Simulation summary

Q: What does DFT (PBEsol) give for the (001) surface of wolframite-type FeMoO4 (P2/c) (7.3 Å film)?
A: The surface energy σ is 0.95 J m⁻².

Task: estimate the HSE06 hybrid DFT result for a Hf₃CoGe₂(100) slab (Pnma) (film thickness 5.3 Å) (remark: doubtful: it includes the strain energy of another functional's geometry).
Answer: surface energy σ 1.94 J m⁻²

Q: What does MACE-MPA-0 (machine-learned potential) give for a Ta₂AuAl(110) slab (P4mm) (film thickness 6.0 Å)?
A: The surface energy σ is 1.82 J m⁻².

Q: What does HSE06 hybrid DFT give for the (11-20) surface of PdNiIn3 (P-3m1) (6.7 Å film) (remark: doubtful: it includes the strain energy of another functional's geometry)?
A: The surface energy σ is 0.97 J m⁻².

Task: estimate the PET-OMat-S (machine-learned potential) result for a PdTl₂(101) slab (I4/mcm) (film thickness 6.5 Å).
Answer: surface energy σ 0.38 J m⁻²

Q: What does HSE06 hybrid DFT give for the (100) surface of MnCo3 (I4/mmm) (6.9 Å film) (remark: doubtful: it includes the strain energy of another functional's geometry)?
A: The surface energy σ is 1.34 J m⁻².

Q: What does MACE-MPA-0 (machine-learned potential) give for a SnPtO₄(110) slab (I4₁md) (film thickness 9.3 Å)?
A: The surface energy σ is 1.25 J m⁻².

Q: What does vdW-DF-C09 give for a Ca₃InN₃(001) slab (Cmcm) (film thickness 10.0 Å) (remark: doubtful: it includes the strain energy of another functional's geometry)?
A: The surface energy σ is 0.89 J m⁻².

Q: What does r2SCAN meta-GGA give for an YCu₄(001) slab (I4/mmm) (film thickness 6.7 Å)?
A: The surface energy σ is 1.26 J m⁻².

Task: estimate the DFT (PBEsol) result for a Si₂CGe(100) slab (C2) (film thickness 6.9 Å).
Answer: surface energy σ 1.22 J m⁻²

Task: estimate the PET-MAD-S 1.6 (machine-learned potential) result for a BaSbAs(010) slab (P2₁/m) (film thickness 10.7 Å).
Answer: surface energy σ 0.53 J m⁻²

Q: What does r2SCAN meta-GGA give for the (100) surface of HfZr5C4 (C2/m) (6.9 Å film)?
A: The surface energy σ is 1.49 J m⁻².

Task: estimate the r2SCAN meta-GGA result for an In₆Al₇(101̄1) slab (R3̄m) (film thickness 9.5 Å).
Answer: surface energy σ 0.56 J m⁻²

Task: estimate the r2SCAN meta-GGA result for the (110) surface of Ta3MoSi2 (Fmm2) (8.7 Å film).
Answer: surface energy σ 2.58 J m⁻²

Task: estimate the r2SCAN meta-GGA result for the (010) surface of In3AsSb2 (Cmc21) (9.3 Å film).
Answer: surface energy σ 0.31 J m⁻²

Q: What does HSE06 hybrid DFT give for a ScHfAg₄(101) slab (P4/mmm) (film thickness 13.0 Å) (remark: doubtful: it includes the strain energy of another functional's geometry)?
A: The surface energy σ is 1.73 J m⁻².

Task: estimate the DFT (PBEsol) result for a Pb₄Cd₂Se₅Te(101̄0) slab (P3̄m1) (film thickness 3.7 Å).
Answer: surface energy σ 0.42 J m⁻²

Q: What does PET-OMat-S (machine-learned potential) give for a Ta₃Mo(100) slab (Pmma) (film thickness 11.5 Å)?
A: The surface energy σ is 2.40 J m⁻².

Task: estimate the HSE06 hybrid DFT result for a Ti₃Mo₃Al₂(101̄0) slab (R32) (film thickness 8.1 Å) (remark: doubtful: it includes the strain energy of another functional's geometry).
Answer: surface energy σ 2.35 J m⁻²

Task: estimate the MACE-MPA-0 (machine-learned potential) result for the (0001) surface of NbW2 (P-3m1) (11.0 Å film).
Answer: surface energy σ 3.08 J m⁻²

Task: estimate the DFT-LDA result for the (110) surface of SrLaCoH6 (F-43m) (7.7 Å film) (remark: doubtful: it includes the strain energy of another functional's geometry).
Answer: surface energy σ 0.99 J m⁻²

Q: What does SevenNet-0 (machine-learned potential) give for a TiSi2-type titanium digermanide(010) slab (film thickness 4.3 Å)?
A: The surface energy σ is 0.91 J m⁻².

Task: estimate the r²SCAN+D3(BJ) result for a Ti₂Sn(001) slab (Cmcm) (film thickness 11.1 Å).
Answer: surface energy σ 2.05 J m⁻²

Q: What does PET-MAD-S 1.6 (machine-learned potential) give for an ordered Ga₀.₂Al₀.₈Sb(100) slab (I4̄m2) (film thickness 8.7 Å)?
A: The surface energy σ is 0.64 J m⁻².